rev-vdW-DF2 predicts that the reaction Rh(EtCp)(CO)2* + O* → Rh(cyclo[C(CHCH3)CHCHCHCH])(CO)2* + OH* on Rh(111) precovered with 7.6 O per nm² (1.57 nm² cell) (remark: this method missed its lab check on clean surfaces' barriers; the layer has a lower arrangement that the search missed; the layer rearranges into a higher form than its reference, and a lower one may exist; the search may have missed a lower arrangement of the layer; the clean surface's cell may differ in width) has a transition-state energy relative to that on the clean surface, both referenced to the gas phase of 1.52 eV.
r2SCAN+rVV10//rev-vdW-DF2 predicts that the reaction SiCl4* → SiCl3* + Cl* on Si-terminated tetragonal MoSi2(112) precovered with 1.8 C6H6 per nm² (1.65 nm² cell) (remark: the same calculation in rev-vdW-DF2 missed its lab check on clean surfaces' barriers; the clean surface's cell may differ in width) has a transition-state energy relative to that on the clean surface, both referenced to the gas phase of -0.27 eV.
optB88-vdW//rev-vdW-DF2 gives the reaction MoO2(acac)2* → MoO(acac)2* + O* on Mo(321) precovered with 1.2 acac per nm² (1.67 nm² cell, acac: acetylacetonate) (remark: the same calculation in rev-vdW-DF2 missed its lab check on clean surfaces' barriers; the saddle has no imaginary mode on a rigid slab; the clean surface was searched harder than the layer; it binds differently on the clean surface) a transition-state energy relative to that on the clean surface, both referenced to the gas phase of 0.41 eV.
r2SCAN+rVV10//rev-vdW-DF2 gives the reaction Ru(acac)3* → Ru(CH3C(O)CHC(CH2)O)(acac)2* + H* on Ru(0001) predosed with 15.7 Zn per nm² (1.59 nm² cell, acac: acetylacetonate) (remark: the same calculation in rev-vdW-DF2 missed its lab check on clean surfaces' barriers; it binds differently on the clean surface) a transition-state energy relative to that on the clean surface, both referenced to the gas phase of 4.20 eV.
RPBE//rev-vdW-DF2 gives the reaction Ir(C2H4)2(acac)* → Ir(CH3C(O)CC(CH3)O)(C2H4)2* + H* on Ir(111) precovered with 7.4 O per nm² (1.61 nm² cell, acac: acetylacetonate) (remark: it binds differently on the clean surface) a transition-state energy relative to that on the clean surface, both referenced to the gas phase of 2.12 eV.
RPBE//rev-vdW-DF2 predicts that the reaction Ni(CH2CHCH2)(Cp)* → Ni(CH2CHCH)(Cp)* + H* on Ni/Si-terminated NiSi(111) precovered with 3.5 CH3 per nm² (1.16 nm² cell) (remark: the layer rearranges into a higher form than its reference, and a lower one may exist; DFT didn't follow the whole path; it binds differently on the clean surface) has a transition-state energy relative to that on the clean surface, both referenced to the gas phase of 0.77 eV.
rev-vdW-DF2 gives SiH2Cl2* dissociation to SiH2Cl* and Cl* on the Co/Si-terminated CoSi(100) surface with 13.7 preadsorbed Si atoms per nm² (1.17 nm² cell) (remark: this method missed its lab check on clean surfaces' barriers; it binds differently on the clean surface) a transition-state energy relative to that on the clean surface, both referenced to the gas phase of 1.45 eV.
r2SCAN+rVV10//rev-vdW-DF2 predicts that RuCl2(CO)3(ads) → RuCl2(CO)2(ads) + CO(ads) on the Al-terminated (100) surface of RuAl at a CH3 precoverage of 5.6 nm⁻² (1.07 nm² cell) (remark: the same calculation in rev-vdW-DF2 missed its lab check on clean surfaces' barriers; the layer rearranges into a higher form than its reference, and a lower one may exist; it binds differently on the clean surface) has a transition-state energy relative to that on the clean surface, both referenced to the gas phase of 2.01 eV.
rev-vdW-DF2 gives the reaction Sc(Me-amd)3* → Sc(CH3NC(CH3)NCH2)(Me-amd)2* + H* on Al/Sc-terminated Al3Sc(111) precovered with 15.3 Al per nm² (2.03 nm² cell, Me-amd: N,N'-dimethylacetamidinate) (remark: this method missed its lab check on clean surfaces' barriers; the surface itself rearranges; the layer rearranges into a higher form than its reference, and a lower one may exist; it binds differently on the clean surface) a transition-state energy relative to that on the clean surface, both referenced to the gas phase of 0.20 eV.
RPBE//rev-vdW-DF2 gives the reaction Si2Cl6* → 2 SiCl3* on Si-terminated PtSi(011) (axes b < a < c) precovered with 17.7 Pt per nm² (1.58 nm² cell) (remark: a lower path, on which other bonds change too, may exist; only an estimate, as no saddle converged; it binds differently on the clean surface; the clean surface's value is doubtful) a transition-state energy relative to that on the clean surface, both referenced to the gas phase of 0.25 eV.
optB88-vdW//rev-vdW-DF2 predicts that O loss from MoO2Br2* to give MoOBr2* and O* on the Si-terminated (110) facet of Mo3Si already carrying 17.7 Mo adatoms per nm² (1.35 nm² cell) (remark: the same calculation in rev-vdW-DF2 missed its lab check on clean surfaces' barriers; the barrier may be too high, as the path starts above the reactants' lowest state; the clean surface's value is doubtful) has a transition-state energy relative to that on the clean surface, both referenced to the gas phase of -4.43 eV.
RPBE//rev-vdW-DF2 gives the reaction SiH3CH3* → SiH2CH3* + H* on Si-terminated IrSi(011) (axes b < a < c) precovered with 4.4 PF3 per nm² (1.57 nm² cell) (remark: the clean surface's value is doubtful) a transition-state energy relative to that on the clean surface, both referenced to the gas phase of 0.74 eV.
optB88-vdW//rev-vdW-DF2 predicts that the reaction Ti(N(CH3)2)3(Cp)* → Ti(cyclo[CCHCHCHCH])(N(CH3)2)3* + H* on Si-terminated C54-TiSi2(111) precovered with 17.6 Ti per nm² (1.82 nm² cell) (remark: the same calculation in rev-vdW-DF2 missed its lab check on clean surfaces' barriers; the program warned about an electronic state; the clean surface was searched harder than the layer; it binds differently on the clean surface) has a transition-state energy relative to that on the clean surface, both referenced to the gas phase of -3.24 eV.
optB88-vdW//rev-vdW-DF2 gives the reaction Al(CH3)2Cl* → Al(CH3)Cl* + CH3* on Al/Ni-terminated NiAl(110) precovered with 2.4 dmap per nm² (1.64 nm² cell, dmap: 1-dimethylamino-2-propoxide) (remark: the same calculation in rev-vdW-DF2 missed its lab check on clean surfaces' barriers; the layer has a lower arrangement that the search missed; the barrier may be too high, as the path starts above the reactants' lowest state; the layer rearranges into a higher form than its reference, and a lower one may exist; the clean surface's cell may differ in width) a transition-state energy relative to that on the clean surface, both referenced to the gas phase of 0.56 eV.
rev-vdW-DF2 predicts that the reaction Al(CH3)3* → Al(CH3)2* + CH3* on Al-terminated θ-CuAl2(001) precovered with 3.8 (Cp) per nm² (1.83 nm² cell) (remark: this method missed its lab check on clean surfaces' barriers; the barrier may be far too high, as the path may not begin at the reactant's lowest pose; the surface itself rearranges; the layer rearranges into a higher form than its reference, and a lower one may exist; the search may have missed a lower arrangement of the layer; it binds differently on the clean surface; the clean surface's cell may differ in width) has a transition-state energy relative to that on the clean surface, both referenced to the gas phase of 1.59 eV.
rev-vdW-DF2 predicts that the reaction Si2Cl6* → 2 SiCl3* on Si-terminated CoSi2(111) precovered with 0.7 iPr-dad per nm² (1.49 nm² cell, iPr-dad: 1,4-diisopropyl-1,4-diazabutadiene) (remark: this method missed its lab check on clean surfaces' barriers; only an estimate, as no saddle converged; the clean surface's cell may differ in width; the clean surface's value is doubtful) has a transition-state energy relative to that on the clean surface, both referenced to the gas phase of -0.61 eV.
RPBE//rev-vdW-DF2 predicts that F loss from TaF5* to give TaF4* and F* on the Si-terminated (10-12) facet of TaSi2 already carrying 7.9 Cl adatoms per nm² (1.53 nm² cell) (remark: the surface itself rearranges; counts from the reactant's rearranged layer; the top may be too high, as its layer is in a higher form than the reactant's; may include a further rebuilding of the surface; it binds differently on the clean surface) has a transition-state energy relative to that on the clean surface, both referenced to the gas phase of 2.15 eV.
optB88-vdW//rev-vdW-DF2 gives HF* → F* + H* on mixed Al/Ir-terminated IrAl(110), F-precovered at 11.7 per nm² (1.02 nm² cell) (remark: the same calculation in rev-vdW-DF2 missed its lab check on clean surfaces' barriers; the layer has a lower arrangement that the search missed; the surface itself rearranges; counts from the reactant's rearranged layer; the top may be too high, as its layer is in a higher form than the reactant's; may include a further rebuilding of the surface) a transition-state energy relative to that on the clean surface, both referenced to the gas phase of 0.35 eV.
optB88-vdW//rev-vdW-DF2 gives WOF4* dissociation to WF4* + O* over Si-precovered, Si-terminated tetragonal WSi2(112) (14.5 adatoms/nm²) (1.24 nm² cell) (remark: the same calculation in rev-vdW-DF2 missed its lab check on clean surfaces' barriers; the search may have missed a lower arrangement of the layer; only an estimate, as no saddle converged; the clean surface's value is doubtful) a transition-state energy relative to that on the clean surface, both referenced to the gas phase of -1.05 eV.
RPBE//rev-vdW-DF2 predicts that the reaction SiHCl3* → SiHCl2* + Cl* on Ni-terminated δ-Ni2Si(100) (b < a < c) with 22.9 Ni per nm² preadsorbed (1.05 nm² cell) (remark: the saddle is mainly another motion than the bond's breaking; it binds differently on the clean surface) has a transition-state energy relative to that on the clean surface, both referenced to the gas phase of 0.72 eV.
r2SCAN+rVV10//rev-vdW-DF2 gives the reaction TiI4* → TiI3* + I* on Al-terminated γ-TiAl(110) precovered with 8.8 CH3 per nm² (1.37 nm² cell) (remark: the same calculation in rev-vdW-DF2 missed its lab check on clean surfaces' barriers; the layer has a lower arrangement that the search missed; the surface itself rearranges; the energy of spin polarization is rev-vdW-DF2's; counts from the reactant's rearranged layer; the search may have missed a lower arrangement of the layer; may include a further rebuilding of the surface; the layer is metastable; the slab's lower magnetic state isn't used; it binds differently on the clean surface; DFT didn't follow the whole path; the clean surface's value is doubtful) a transition-state energy relative to that on the clean surface, both referenced to the gas phase of 0.55 eV.